Simulation summary

According to HSE06, the Pt_i^{0} defect in tetragonal Mg2Pt6B (space group P4/mmm, No. 123) (relative to the pure elements, supercell of 36 atoms) (remark: doubtful: it includes the strain energy of another functional's geometry) has an energy of formation of 2.18 eV.
At the LDA level, the Sb_S defect in trigonal Ba2SH2 (space group P-3m1, No. 164) (1 of 6 replaced) (remark: doubtful: it includes the strain energy of another functional's geometry) shows a ΔE_sub of 3.97 eV.